{"formula": "V2PdN", "sg": "R3m, #160", "xc": "BLYP", "E_form [eV per atom]": -0.7}
{"formula": "Ba4Cd2BiAsSb2", "sg": "Pm", "xc": "r²SCAN+rVV10+SOC", "remark": "doubtful: it includes the strain energy of another functional's geometry", "E_form [eV per atom]": -1.0}
{"formula": "CaPdAuP2", "sg": "I-4m2, #119", "xc": "PET-OMat-S (machine-learned potential)", "E_form [eV per atom]": -0.6}
{"formula": "RbZnSb", "sg": "P6_3/mmc, #194", "xc": "MS2", "remark": "doubtful: it includes the strain energy of another functional's geometry", "E_form [eV per atom]": -0.4}
{"formula": "V2ZnCu", "sg": "P4mm, #99", "xc": "RPA@r²SCAN", "E_form [eV per atom]": 0.1}
{"formula": "Zr2TiN", "sg": "Immm", "xc": "r2SCAN meta-GGA", "E_form [eV per atom]": -1.1}
{"formula": "ScLa", "sg": "P-3m1, #164", "xc": "r²SCAN-L", "E_form [eV per atom]": 0.1}
{"formula": "SrCaNCl", "sg": "P-6m2, #187", "xc": "PET-MAD-S 1.6 (machine-learned potential)", "E_form [eV per atom]": -1.7}
{"formula": "Hf3NbC4", "sg": "P4/mmm, #123", "xc": "WC", "E_form [eV per atom]": -0.9}
{"formula": "CdHgSTe", "sg": "Pmm2, #25", "xc": "DFT (PBEsol)", "E_form [eV per atom]": -0.3}
{"formula": "HfIr2In", "sg": "Fm-3m, #225", "xc": "RPA@r²SCAN", "E_form [eV per atom]": -0.7}
{"formula": "Sr2AuAs", "sg": "R3m, #160", "xc": "r²SCAN+D3(BJ)", "remark": "doubtful: it includes the strain energy of another functional's geometry", "E_form [eV per atom]": -1.0}